Simulation summary

Formula  Symmetry  System  Method  Remark  Result
Ce3FeN  Pm-3m, cubic  -  r2SCAN meta-GGA  not the ground state  density of states N(E) averaged over approximately E_F ± 0.2 eV 1.508 states/eV per atom; spin polarization near the Fermi level -11.81 %; maximum site-projected spin moment 3.394 Bohr magnetons
Al4NPAs2  Pm, monoclinic  -  MACE-MPA-0 (machine-learned potential)  -  cell volume per atom 18.9 Å^3/atom
Ti3NbPd2  P4/mmm, tetragonal  -  DFT-LDA  doubtful: it includes the strain energy of another functional's geometry  formation energy -0.40 eV per atom
PtPdCoNi  Imma, orthorhombic  -  HSE06 hybrid DFT  -  density of states N(E) averaged over approximately E_F ± 0.4 eV 0.306 states/eV per atom; spin polarization near the Fermi level -41.62 %; highest zone-center phonon frequency of the computed cell 241.5 1/cm; maximum site-projected spin moment 2.505 Bohr magnetons
2H-vanadium(IV) selenide  -  -  SCAN  -  total magnetic moment per atom 0.33 μB per atom
Ta2NbAsP2  Amm2  -  r2SCAN meta-GGA  -  lattice constant a 3.356 Å; lattice constant b 10.08 Å; unit cell dimension c 5.813 Å; calculated density 9.993 g/cm³; nearest-neighbor distance averaged over all atoms 2.552 Å
InSb3STe5  Pm, monoclinic  -  rVV10  -  lowest zone-center optical phonon frequency (negative if imaginary) 33.38 1/cm
HgIn4P4Se  R3m, rhombohedral  -  DFT (PBEsol)  -  cell volume per atom 26.0 Å^3/atom
In5GaN6  C222, orthorhombic  -  r2SCAN meta-GGA  -  calculated density 6.796 g/cm³; nearest-neighbor distance averaged over all atoms 2.081 Å; lattice constant a 4.915 Å; lattice constant b 14.72 Å; unit cell dimension c 4.915 Å; ⟨d_NN⟩ (N site, 4-fold coordination) 2.129 Å
Zn3Ag5Al4  Cm  -  SevenNet-l3i5 (machine-learned potential)  -  polycrystalline shear modulus in the Voigt-Reuss-Hill approximation 8.54 GPa; Young's modulus E in the Hill approximation 24.79 GPa; highest zone-center phonon frequency of the computed cell 226.8 1/cm; Poisson's ratio from the Hill-averaged bulk and shear moduli 0.451; v_L (polycrystal) 3.677 km s⁻¹; polycrystalline transverse sound velocity 1.102 km s⁻¹
Sc6B2InSn  Fm-3m, cubic  -  PET-OMAD-S (machine-learned potential)  -  polycrystalline shear modulus in the Voigt-Reuss-Hill approximation 59.50 GPa; Young's modulus E in the Hill approximation 142.5 GPa; highest zone-center phonon frequency of the computed cell 512.0 1/cm; Sc3BSn–Sc3BIn mixing energy (Pm-3m endmembers as reference) -5.983 meV per atom; Poisson's ratio from the Hill-averaged bulk and shear moduli 0.198; v_L (polycrystal) 5.968 km s⁻¹
krypton dichloride  P42/mnm, tetragonal  -  mBJ  -  theoretical band gap E_g 4.16 eV
Lu2Al2GaN5  R-3m, rhombohedral  -2.4% axial strain in the [1-100] direction  PET-OMAD-S (machine-learned potential)  -  cell volume per atom 10.2 Å^3/atom
BaPdNiSi  R3m, rhombohedral  -  DFT-LDA  -  cell volume per atom 20.1 Å^3/atom
ZrMo3S5Te3  P3m1, trigonal  -  r2SCAN+D3(BJ)  -  cell volume per atom 21.2 Å^3/atom
Ag2Zn2TeO6  C2/m, monoclinic  at 16 GPa  OFR2  -  cell volume per atom 11.3 Å^3/atom